GGA-PBEsol gives the solute Sn on the (111) surface of Co (Fm-3m) (unreconstructed, with the B step (close-packed, with a triangular microfacet), on the vicinal (332) surface with terraces 11.3 Å wide, one Sn per 7.3 Å of step, with Sn attached to the step as an adatom) a μ(Sn) of 0.1 μ_B.